Computed values

Compound & Symmetry & System & Theory & Remark & Result \\
\hline
Cu2Al2Te3Se & C2 & - & r2SCAN+rVV10 & - & shear elastic modulus 28 GPa; elastic modulus 73 GPa \\
LiSr4B3N6 & Im-3m & - & diffusion Monte Carlo on cohesion (with LDA's fixed nodes, against r2SCAN) & - & DMC correction to E_coh -0.08 eV atom⁻¹ \\
NiAsO3 & P21/c & - & r2SCAN+U & - & magnetic moment 0.0 μB per atom \\
hexagonal Mn3Ge & P63/mmc & (20-21) surface & r2SCAN & - & work function Φ 4.2 eV \\
ZnSnSbP & Cc & (31-1) surface & r2SCAN+rVV10 & - & specific surface energy 0.8 J m⁻² \\
SrAl2Se4 & Cccm & - & AFQMC on the volume (with the RPA's size correction) & - & B_0 (AFQMC) 36.2 GPa; equilibrium volume V_0 from auxiliary-field QMC 26.40 Å³ per atom; ΔV/V (AFQMC − DFT) -2.7 % \\
CuZnW2O8 & P1 & - & r2SCAN+U & - & density ρ 7.82 g/cm3; energy above the convex hull of competing phases 5 meV/atom \\
NaPbScO4 & Pmc21 & - & r2SCAN & - & volume per atom 13 Å³ per atom \\
gamma-P3N5 & Imm2 & (001)-oriented surface & r2SCAN & may be polar & specific surface energy 1.8 J m⁻² \\
Li2CaI4 & P4122 & - & diffusion Monte Carlo on cohesion (with LDA's fixed nodes) & - & cohesive energy E_coh from diffusion quantum Monte Carlo 3.115 eV atom⁻¹ \\
Mn2Pt5Ga & Cmmm & (100)-oriented surface & r2SCAN & - & specific surface energy 1.9 J m⁻² \\
Cs3NbCl8 & P63mc & - & r2SCAN with spin-orbit coupling & - & conduction-band-edge spin splitting calculated with r²SCAN 0.000 meV; r²SCAN linear spin-splitting constant α_CBM 0.00 eV Å; r2SCAN Rashba fraction of the CBM spin texture 0.00 %; valley splitting energy at the top of the valence band with the r2SCAN meta-GGA 0.000 meV \\